Compound  Functional  Bulk modulus [GPa]  expt.
clinopyroxene CaFeSi2O6  optB88-vdW  122  bulk modulus = 120 GPa (hedenbergite)